Calculated properties

InGaZnO4 in P2/m, Ir on Ga's site, Ga and Zn ordered in rows, charge +3, spin 1/2, about Cs symmetry, nucleus: Ir with 5 O at 1.79 to 2.04 Å, part of the defect and with the most spin
functional: PBEsol on HSE06 geometries
remark: transition-metal guests' couplings missed their lab check; the orbital term is left out, and may be large; the isotropic part lacks core polarization
axial ¹⁹³Ir hyperfine coupling b (A∥ = a + 2b): -16.0 MHz